Calculations on orthorhombic AuLa in Cmcm (sheared by +6.75% between the [100] and [001] axes) with revTPSS yield an average DOS within approximately ±0.2 eV of the Fermi level of 0.764 states/eV per atom and a ⟨vF⟩ of 4.250 10⁵ m/s.